First-principles data

| Crystal | Symmetry | Method | Average volume per atom [Å^3/atom] |
|---|---|---|---|
| NbOBr2 | #12 | MACE-MPA-0+D3(BJ) (machine-learned potential) | 22.6 |
| Bi3SbS3 | #11 | PET-MAD-S 1.6 (machine-learned potential) | 30.9 |